Calculated properties

formula; system; method; remark; transition level above valence band of amorphous InGaZnO4 (+1/0) [eV]; transition level below conduction band of amorphous InGaZnO4 (+1/0) [eV]; transition level above valence band of amorphous SiO2 (+1/0) [eV]; transition level below conduction band of amorphous SiO2 (+1/0) [eV]
interstitial oxygen near the interface between amorphous SiO2 and amorphous InGaZnO4 in model 2; defect bonded to 2 In and 1 Zn at q = +1 and to 2 In and 1 Zn at q = -2, located in amorphous InGaZnO4 4.0 Å from interface 2; HSE06; "one site in one model; the defect moves or rebonds away from this site; this method missed its lab check"; 1.19; 1.44; 1.92; 5.55